First-principles data

At the HSE level, the Ir interstitial in alpha-Al2O3 (charge 0, spin 1/2, about C1 symmetry, nucleus: O with 3 Al at 1.81 to 1.98 Å and 1 Ir at 2.05 Å, 2.05 Å from the atom with the most spin) (remark: this charge is never the stable one) shows a ¹⁷O HFC principal value A_ii (lowest in magnitude) of -16.6 MHz, a ¹⁷O principal hyperfine coupling constant (middle by magnitude) of -17.4 MHz, an oxygen-17 hyperfine interaction tensor eigenvalue farthest from zero of -47.0 MHz and a core-polarization contribution to the ¹⁷O isotropic hyperfine coupling constant of 6.76 MHz.